First-principles data

We ran r2SCAN+rVV10 on AgAl2AsSe2 (I-4m2) and found that its ⟨ħω_LO⟩ is 37 meV and its total (electronic + ionic) dielectric constant used for polaron modeling is 8.8.
When Au2SO4 (gold(I) sulfate) (C222) is calculated with DFT (PBE), the ⟨ħω_LO⟩ is 70 meV.
When AlAsBe2Se2 (Imm2) is calculated with r2SCAN+rVV10, the ⟨ħω_LO⟩ is 58 meV and the total (electronic + ionic) dielectric constant used for polaron modeling is 8.6.
When tetragonal scheelite BiVO4 (I41/a) is calculated with r2SCAN meta-GGA, the ⟨ħω_LO⟩ is 51 meV, the clamped-ion dielectric constant ε_∞ for polaron modeling is 6.46 and the total (electronic + ionic) dielectric constant used for polaron modeling is 74.7.
When ordered Ga1.5Al0.5O3 (R3) is calculated with r2SCAN meta-GGA, the ⟨ħω_LO⟩ is 84 meV.
We ran r2SCAN meta-GGA on Mg3Zn2O5 (I4/mmm) and found that its ⟨ħω_LO⟩ is 77 meV.
When double perovskite Ba2LuO6Sb is calculated with r2SCAN meta-GGA, the ⟨ħω_LO⟩ is 57 meV.
We ran r2SCAN meta-GGA on Ba2CaP2 (Ibam) and found that its ⟨ħω_LO⟩ is 22 meV.
We ran r2SCAN+rVV10 on FrGeCl3 (R3m) and found that its ⟨ħω_LO⟩ is 24 meV and its total (electronic + ionic) dielectric constant used for polaron modeling is 9.8.
We ran r2SCAN+rVV10 on Cl3GeNa (R3c) and found that its ⟨ħω_LO⟩ is 29 meV and its total (electronic + ionic) dielectric constant used for polaron modeling is 10.4.